compound  case  functional  remark  result
isolated neutral O–Sb atom pair  lowest electronic state found, relative to the separate atoms  scalar-relativistic MP2  not checked against measurements  interaction energy ΔE_int at 0.2 Å 7607.1 eV; interaction energy ΔE_int at 0.25 Å 4693.5 eV; interaction energy ΔE_int at 0.3 Å 3082.4 eV; interaction energy ΔE_int at 0.35 Å 2142.5 eV; interaction energy ΔE_int at 0.4 Å 1548.4 eV; interaction energy ΔE_int at 0.45 Å 1134.0 eV
isolated neutral Na–Cd atom pair  lowest electronic state found, relative to the separate atoms  scalar-relativistic CCSD(T)  not checked against measurements  interaction energy ΔE_int at 1.8 Å 4.620 eV; interaction energy ΔE_int at 2 Å 2.481 eV; interaction energy ΔE_int at 2.2 Å 1.315 eV; interaction energy ΔE_int at 2.4 Å 0.662 eV; interaction energy ΔE_int at 2.6 Å 0.300 eV; interaction energy ΔE_int at 2.8 Å 0.106 eV
isolated neutral Rh–I atom pair  lowest electronic state found, relative to the separate atoms  scalar-relativistic r2SCAN  not checked against measurements  interaction energy ΔE_int at 0.35 Å 8967.2 eV; interaction energy ΔE_int at 0.4 Å 6197.5 eV; interaction energy ΔE_int at 0.45 Å 4483.8 eV; interaction energy ΔE_int at 0.5 Å 3336.2 eV; interaction energy ΔE_int at 0.6 Å 1900.1 eV; interaction energy ΔE_int at 0.7 Å 1095.7 eV
isolated neutral B–Mg atom pair  lowest electronic state found, relative to the separate atoms  scalar-relativistic CCSD(T)  not checked against measurements  interaction energy ΔE_int at 0.7 Å 70.26 eV; interaction energy ΔE_int at 0.8 Å 46.20 eV; interaction energy ΔE_int at 0.9 Å 32.13 eV; interaction energy ΔE_int at 1 Å 23.23 eV; interaction energy ΔE_int at 1.1 Å 17.06 eV; interaction energy ΔE_int at 1.2 Å 12.44 eV